Simulation summary

amorphous In-Ga-Zn oxide (In:Ga:Zn = 1:2:1), Zn atom (bonded to 3 O and 1 H; to 4 O without the defect; 1.71 Å from the defect) at an O vacancy holding two H (charge +2; as one H on metal and a hydroxyl; the missing O was bonded to 1 Ga and 3 Zn; nearest metals Zn at 1.8 Å, Zn at 1.9 Å, Zn at 2.1 Å, Ga at 2.4 Å and In at 3.4 Å) by HSE06 on r²SCAN geometries (remark: such values missed their lab check; a learned potential made the glass) => nuclear quadrupole coupling constant C_Q of ⁶⁷Zn 27.2 MHz